Simulation summary

clean Cu(111) surface, (cyclopentadienyl)tris(dimethylamido)hafnium adsorbed, lateral cell area: 0.88 nm² / optB88-vdW//r2SCAN+rVV10 (remark: not checked against measurements; crowded by its periodic images) / non-dissociative adsorption energy (negative if bound): -1.01 eV
m-hafnium dioxide, silicon-on-hafnium substitution (SiHf), charge +1, spin 1/2, about C1 symmetry, nucleus: Hf with 7 O at 2.05 to 2.23 Å, 2.19 Å from the atom with the most spin / r2SCAN on HSE06 geometries (remark: the isotropic part lacks core polarization) / A_iso(¹⁷⁷Hf): -9.59 MHz / axial hyperfine constant b of hafnium-177 with A∥ = a + 2b: 0.33 MHz